Computed values

(100) monoclinic Ti10SrK2O22 surface in Cm, no. 8
functional: r2SCAN meta-GGA
surface energy γ: 0.88 J/m^2